| formula | system | method | mean bond length from Ca to the ligand's OH [Å] | mean Ca–OH bond distance [Å] | mean Ca–O(water) bond distance [Å] | count of donated hydrogen bonds to outer-sphere water | number of H-bonds accepted from outer-shell waters |
|---|---|---|---|---|---|---|---|
| aqueous [Ca(HO2)(OH)(H2O)5] | pentagonal bipyramidal, singlet, ligand bound by 1 OH, protonated at coordinated O; ligand, in any protonation state: peroxide | B3LYP-D4/C-PCM with 12 explicit outer waters | 2.474 | 2.314 | 2.476 | 9 | 5 |